Simulation summary

At the LDA+SOC level, the (001) surface of Rb (space group I4/mmm) (21.3 Å film) shows an E$_{vac}$ − E$_{F}$ of 2.26 eV. In experiments on Rb (bcc, Im-3m), the work function is 2.09 eV.